First-principles data

Crystal & Space group & Case & Theory & Bader charge of the C atom (defect charge -2) [e] \\
\hline
monoclinic zirconium dioxide & P21/c & C interstitial & r2SCAN meta-GGA & -0.85 \\